{"formula": "one Ne atom on free-standing pristine monolayer InSe", "xc": "RPBE-D3(0) on r2SCAN+rVV10 geometries", "remark": "r2SCAN+rVV10 missed its lab check on the few such cases measured; partly strain, at r2SCAN+rVV10's lattice constant", "permeation TS energy (gas-phase reference) [eV]": 2.61, "permeation barrier height E(TS) − E(physisorbed) [eV]": 2.64, "height of the highest peak of the crossing energy profile above the well within the opening [eV]": 1.56}
{"formula": "one HF molecule on free-standing graphene with a V_2 defect whose 4 edge carbons are exchanged for N", "xc": "rev-vdW-DF2 on r2SCAN+rVV10 geometries", "remark": "r2SCAN+rVV10 missed its lab check on the few such cases measured; partly strain, at r2SCAN+rVV10's lattice constant", "permeation TS energy (gas-phase reference) [eV]": 2.89, "permeation barrier height E(TS) − E(physisorbed) [eV]": 3.55}